Computed values

rhombohedral AlScY2S6 (R3, #146) by r²SCAN → CBM effective mass 1.30 mₑ
tetragonal Ag2ScLa2 (P4/mbm, #127) by r²SCAN (remark: metallic, and in good metals electrons carry most of the heat) → Pugh ratio (K/G) 4.16, longitudinal sound velocity 3.35 km/s, S-wave velocity V_S 1.43 km/s, average sound speed v_avg 1.61 km/s, Debye temp. 159 K, κ_min 0.38 W m⁻¹ K⁻¹
tetragonal CuCo3Y2Ge4 (P-4m2, #115) by r²SCAN → shortest Co–Ge distance 2.30 Å, shortest Cu–Ge distance 2.45 Å, shortest Y–Ge distance 3.07 Å
orthorhombic Ga4RhLa (Pmma, #51) by r²SCAN → N(E_F) 0.26 per eV per atom
trigonal BiLa3S2 (P-3m1, #164) by r2SCAN+rVV10 → ε_1 at 633 nm 2.3, imaginary part of the dielectric function at 633 nm 4.7
monoclinic Np2AcNa3Te6 (C2/m, #12) by r2SCAN+rVV10 → cell volume per atom 33.9 A^3/atom
tetragonal SnGa2Te (I-42d, #122) by r2SCAN+rVV10 shifted to the HSE06 gap → ordinary refractive index at 589 nm 4.48, c-axis refractive index at 589 nm 4.22
hexagonal Be3ZnCsF9 (P-6c2, #188) by r²SCAN → formation energy per atom -3.28 eV/atom